| Compound | Space group | Functional | Result |
|---|---|---|---|
| CuPt-ordered Ga₀.₅Al₀.₅As | R3m | r2SCAN+rVV10 | energy of formation -0.52 eV/atom |
| Al₃BC | P6₃/mmc | HSE06 | calculated least direct gap 2.34 eV |
| LiSrAsO₄ | P6₁ | r2SCAN | net moment 0.00 μB/atom |
| TiP-type HfAs | - | r2SCAN+rVV10 | net moment 0.00 μB/atom |